crystal, space group, method, result
Zr₃IrAl₃Si₂, P-62m, DFT (r2SCAN), nearest-neighbour Ir–Al distance 2.55 Å; nearest-neighbour Al–Si distance 2.58 Å; nearest-neighbour Zr–Si distance 2.81 Å
Mg₂ScTaN₄, P2/m, hybrid DFT (HSE06), theoretical E_gap 1.38 eV
C12H15ClN2O2S, P-1, r2SCAN+rVV10, elastic tensor component C24 1.6 GPa; elastic tensor component C25 3.0 GPa; elastic tensor component C26 0.4 GPa; elastic tensor component C34 -5.5 GPa; elastic tensor component C35 5.4 GPa; elastic tensor component C36 -3.6 GPa
La₂ZrIr₃Ge₄, P-4m2, DFT (r2SCAN), La 5d electron count per atom (filled states) 2.1; centre of gravity of the occupied La 5d states with respect to the Fermi energy -2.72 eV; La 4f electron count per atom (filled states) 0.2; centre of gravity of the occupied La 4f states with respect to the Fermi energy -1.66 eV; Zr 4d electron count per atom (filled states) 3.0; centre of gravity of the occupied Zr 4d states with respect to the Fermi energy -2.21 eV